First-principles data

Ga2Pr4O9 [P21/c], Mg dopant on a Ga site (MgGa), crystallographic site 4e, x/a = 0.15, y/b = 0.19, z/c = 0.62
functional: r2SCAN with HSE06 band edges
remark: further charges may be stable
zero phonon line (electron capture at charge 0): 3.92 eV
relaxation energy (electron capture at charge 0): 1.25 eV
mean phonon energy (electron capture at charge 0): 50 meV
lower bound on the Huang Rhys factor (electron capture at charge 0): 25.1
classical barrier to nonradiative capture (electron capture at charge 0): 1.43 eV
emission peak if radiative (electron capture at charge 0): 2.67 eV

beta-Li3TaO4 [C2/c], Li on Ta's site
functional: r2SCAN with HSE06 band edges
zero phonon line (hole capture at charge -4): 3.23 eV
relaxation energy (hole capture at charge -4): 1.19 eV
mean phonon energy (hole capture at charge -4): 63 meV
lower bound on the Huang Rhys factor (hole capture at charge -4): 18.9
classical barrier to nonradiative capture (hole capture at charge -4): 0.88 eV
emission peak if radiative (hole capture at charge -4): 2.04 eV

Cs3IO5 [Cmcm], O vacancy, site 8g at 0.19 0.75 0.25
functional: r2SCAN with HSE06 band edges
remark: further charges may be stable
zero phonon line (electron capture at charge +1): 2.44 eV
relaxation energy (electron capture at charge +1): 1.18 eV
mean phonon energy (electron capture at charge +1): 50 meV
lower bound on the Huang Rhys factor (electron capture at charge +1): 23.6
classical barrier to nonradiative capture (electron capture at charge +1): 0.33 eV
emission peak if radiative (electron capture at charge +1): 1.25 eV

o'-P2O5, O-site vacancy (VO), on the 8d position, fractional coordinates 0.13, 0.0, 0.29
functional: r2SCAN+rVV10 with HSE06 band edges
zero phonon line (hole capture at charge -1): 5.12 eV
relaxation energy (hole capture at charge -1): 1.88 eV
mean phonon energy (hole capture at charge -1): 70 meV
lower bound on the Huang Rhys factor (hole capture at charge -1): 26.7
classical barrier to nonradiative capture (hole capture at charge -1): 1.40 eV
emission peak if radiative (hole capture at charge -1): 3.24 eV

chalcopyrite MgSiP2 [I-42d], As on Si's site
functional: r2SCAN with HSE06 band edges
zero phonon line (hole capture at charge 0): 1.65 eV
relaxation energy (hole capture at charge 0): 0.23 eV
mean phonon energy (hole capture at charge 0): 39 meV
lower bound on the Huang Rhys factor (hole capture at charge 0): 5.8
classical barrier to nonradiative capture (hole capture at charge 0): 2.23 eV
emission peak if radiative (hole capture at charge 0): 1.42 eV

15R-SiC [R3m], Ni on Si's site, site 3a at 0 0 0
functional: r2SCAN with HSE06 band edges
zero phonon line (electron capture at charge 0): 1.51 eV
relaxation energy (electron capture at charge 0): 0.27 eV
mean phonon energy (electron capture at charge 0): 86 meV
lower bound on the Huang Rhys factor (electron capture at charge 0): 3.1
classical barrier to nonradiative capture (electron capture at charge 0): 1.40 eV
emission peak if radiative (electron capture at charge 0): 1.23 eV

Sc3YO6 [P21/m], Mg dopant on an Y site (MgY)
functional: r2SCAN with HSE06 band edges
zero phonon line (electron capture at charge 0): 3.52 eV
relaxation energy (electron capture at charge 0): 1.19 eV
mean phonon energy (electron capture at charge 0): 50 meV
lower bound on the Huang Rhys factor (electron capture at charge 0): 23.8
classical barrier to nonradiative capture (electron capture at charge 0): 1.15 eV
emission peak if radiative (electron capture at charge 0): 2.33 eV

BaHfP2O8 [C2/m], K dopant on a Ba site (KBa)
functional: r2SCAN with HSE06 band edges
remark: further charges may be stable
zero phonon line (electron capture at charge 0): 5.15 eV
relaxation energy (electron capture at charge 0): 1.57 eV
mean phonon energy (electron capture at charge 0): 83 meV
classical barrier to nonradiative capture (electron capture at charge 0): 2.05 eV
emission peak if radiative (electron capture at charge 0): 3.59 eV
emission width at 300 K (electron capture at charge 0): 0.89 eV

CuAu-ordered InAlAs2 [P-4m2], As on In's site
functional: r2SCAN+rVV10 with HSE06 band edges
remark: further charges may be stable
zero phonon line (electron capture at charge +1): 0.82 eV
relaxation energy (electron capture at charge +1): 0.18 eV
mean phonon energy (electron capture at charge +1): 27 meV
lower bound on the Huang Rhys factor (electron capture at charge +1): 6.7
classical barrier to nonradiative capture (electron capture at charge +1): 0.55 eV
emission peak if radiative (electron capture at charge +1): 0.64 eV

YBS3O12 [C2/c], interstitial Y
functional: r2SCAN with HSE06 band edges
zero phonon line (hole capture at charge -3): 6.92 eV
relaxation energy (hole capture at charge -3): 3.82 eV
mean phonon energy (hole capture at charge -3): 24 meV
lower bound on the Huang Rhys factor (hole capture at charge -3): 160.2
classical barrier to nonradiative capture (hole capture at charge -3): 0.63 eV
emission peak if radiative (hole capture at charge -3): 3.10 eV

Al3ScC3 [P63/mmc], C self-interstitial (C(i))
functional: r2SCAN with HSE06 band edges
zero phonon line (hole capture at charge +3): 0.45 eV
relaxation energy (hole capture at charge +3): 0.30 eV
mean phonon energy (hole capture at charge +3): 61 meV
lower bound on the Huang Rhys factor (hole capture at charge +3): 5.0
classical barrier to nonradiative capture (hole capture at charge +3): 0.02 eV

Ti4Bi2O11 [C2/c], N dopant on an O site (NO), 8f site at (0.18, 0.26, 0.72)
functional: r2SCAN with HSE06 band edges
zero phonon line (electron capture at charge 0): 2.41 eV
relaxation energy (electron capture at charge 0): 0.95 eV
mean phonon energy (electron capture at charge 0): 49 meV
lower bound on the Huang Rhys factor (electron capture at charge 0): 19.2
classical barrier to nonradiative capture (electron capture at charge 0): 0.56 eV
emission peak if radiative (electron capture at charge 0): 1.46 eV